HSE06 on r2SCAN geometries gives an O atom (bonded to 2 Ga and 1 Zn; 3.49 Å from the defect) at interstitial H (charge -1; as a hydroxyl; nearest metals Zn at 2.5 Å, Ga at 2.5 Å, Ga at 2.6 Å, Ga at 2.6 Å and Ga at 2.8 Å) in amorphous Ga-Zn-O with Ga:Zn = 5:1 (remark: such values missed their lab check; a learned potential made the glass; metals trap two of the electrons; the sign means little, as η is near 1) a NQCC C_Q for ¹⁷O of 5.10 MHz.
HSE06 on r2SCAN geometries gives an O atom (bonded to 3 Ga and 1 Zn; to 2 Ga and 1 Zn without the defect; 3.43 Å from the defect) at interstitial H (charge -1; as a hydroxyl; nearest metals Ga at 2.4 Å, Ga at 2.4 Å, Ga at 2.6 Å, Ga at 2.9 Å and Ga at 3.0 Å) in amorphous Ga-Zn oxide (Ga:Zn = 2:1) (remark: such values missed their lab check; a learned potential made the glass; metals trap two of the electrons; includes a lasting rearrangement of the glass; the sign means little, as η is near 1) a NQCC C_Q for ¹⁷O of -3.28 MHz.
LAK on r2SCAN geometries predicts that an O atom (bonded to 3 In; 2.78 Å from the defect) at interstitial H (charge -1; as a hydroxyl; nearest metals In at 2.6 Å, In at 2.7 Å, In at 2.7 Å, In at 2.9 Å and In at 2.9 Å) in amorphous In2O3 (remark: such values missed their lab check; a learned potential made the glass; metals trap two of the electrons, and in HSE06 such forms are almost never as stable as charge +1; includes a lasting rearrangement of the glass) has a NQCC C_Q for ¹⁷O of 2.18 MHz.
LAK on r2SCAN geometries predicts that an O atom (neighbours Zn at 1.93 Å (which has 4 O), Zn at 2.04 Å (4 O), In at 2.21 Å (5 O), In at 2.47 Å (6 O); 2.46 Å from the defect) at an O vacancy (charge 0; the missing O was bonded to 2 In and 2 Zn; nearest metals Zn at 1.7 Å, In at 1.8 Å, In at 2.1 Å, Zn at 2.3 Å and Zn at 3.0 Å) in amorphous In-Zn-O with In:Zn = 1:1 (remark: such values missed their lab check; a learned potential made the glass) has a NQCC C_Q for ¹⁷O of -2.06 MHz and a quadrupolar asymmetry parameter η<sub>Q</sub> of 0.25.
r2SCAN with semicore states predicts that an O atom (bonded to 1 Ga and 3 Zn at 1.91 to 2.07 Å) in In-Ga-Zn oxide (amorphous, 1:1:2 metal atomic ratio) (defect-free, quenched sample 8) (remark: such values missed their lab check; a learned potential made the glass; the sign means little, as η is near 1) has a NQCC C_Q for ¹⁷O of -3.23 MHz.
HSE06 on r2SCAN geometries gives an O atom (bonded to 2 In and 1 Ga; 3.35 Å from the defect) at an O vacancy (charge +2; the missing O was bonded to 2 In and 1 Ga; nearest metals Ga at 2.3 Å, In at 2.5 Å, In at 2.6 Å, Zn at 2.9 Å and In at 3.1 Å) in In-Ga-Zn oxide (amorphous, 3:2:1 metal atomic ratio) (remark: such values missed their lab check; a learned potential made the glass) a NQCC C_Q for ¹⁷O of 5.98 MHz.
HSE06 on r2SCAN geometries predicts that an O atom (bonded to 4 Zn; 2.61 Å from the defect) at an O vacancy holding one H (charge +1; as H on metal; the missing O was bonded to 4 Zn; nearest metals Zn at 1.6 Å, Zn at 2.0 Å, Zn at 2.1 Å, Zn at 2.9 Å and Zn at 3.5 Å) in amorphous Ga-Zn oxide (Ga:Zn = 1:5) (remark: such values missed their lab check; a learned potential made the glass) has a NQCC C_Q for ¹⁷O of -1.61 MHz.
LAK on r2SCAN geometries gives an O atom (bonded to 1 In, 1 Ga and 2 Zn; 3.33 Å from the defect) at an O vacancy (charge 0; the missing O was bonded to 1 Ga and 3 Zn; nearest metals Ga at 1.4 Å, Zn at 1.7 Å, Zn at 1.8 Å, Zn at 2.5 Å and Zn at 3.5 Å) in In-Ga-Zn oxide (amorphous, 1:3:6 metal atomic ratio) (remark: such values missed their lab check; a learned potential made the glass) a NQCC C_Q for ¹⁷O of -2.67 MHz.